{"compound": "TlBaO2Br", "space_group": "Cmcm", "method": "r²SCAN", "energy above hull [meV/atom]": 80, "cohesive energy [eV/atom]": 3.94, "density [g/cm³]": 6.80, "formation energy with spin-orbit coupling [eV/atom]": -1.708}